DFT results

* zinc blende SiGe, H_i–O_i pair, an ordered alloy, charge 0, spin 1/2, about Cs symmetry, nucleus: O with 1 Si at 1.63 Å and 1 Ge at 1.85 Å, part of the defect, 2.6 Å from the atom with the most spin: HSE06 (remark: this charge is never the stable one; the sign means little, as η is near 1) quadrupole coupling eQVzz/h of ¹⁷O -4.99 MHz, field-gradient asymmetry η 0.99